{"formula": "VIr3", "sg": "P63/mmc", "xc": "DFT (PBEsol)", "electron-phonon resistivity at 300 K [uOhm cm]": 11.5}